Simulation summary

- C10H10Br6IN2P in C2/m: r2SCAN+D4 volume 16.2 Å³ per atom
- ZnCdCaSi2 in I-4m2: hybrid DFT (HSE06) theoretical band gap 0.00 eV
- Al2Bi2BaO7 in R32, under uniaxial strain of -3% in the [0001] direction: SevenNet-0 (machine-learned potential) energy relative to the unstrained cell 3.444 meV/atom, uniaxial stress, positive in tension -1.968 GPa
- Y8C2BiPb3 in Amm2, ε_biax = -0.8% in the (001) plane: r2SCAN+rVV10 density of states within about 0.4 eV of the Fermi level 0.451 states/eV per atom
- BiNa2RbFr3As in P3m1: PET-MAD-S 1.6 (machine-learned potential) shear modulus (Hill average) 7.49 GPa, Young's modulus (Hill average) 18.20 GPa, elastic constant C11 24.33 GPa, elastic constant C12 8.11 GPa, elastic constant C13 5.37 GPa, elastic constant C33 13.96 GPa
- VInCsCl6 in P312, moments alternating up-down-up-down: DFT (LDA) magnetic moment 0.00 μB per atom
- ordered SnSe0.25S0.75 in Pm: r2SCAN+rVV10 energy relative to the Cm order with 50% unlike pairs 0.209 meV/atom
- Na3InCl6 in R-3: PET-OMAD-S+D3(BJ) (machine-learned potential) bulk modulus 26 GPa
- Al2Si2S5O in Cm: r2SCAN+D3(BJ)-ATM theoretical smallest direct gap 2.667 eV
- Nb6AlGa in Pm-3: mBEEF theoretical band gap 0.00 eV
- fergusonite NbLuO4 in C2/c, under uniaxial strain of +2% in the [010] direction: DFT (r2SCAN) volume 12.0 Å³ per atom
- TiCoBi in F-43m: PET-OMat-S (machine-learned potential) (remark: without LO-TO splitting) highest zone-center phonon 229 cm⁻¹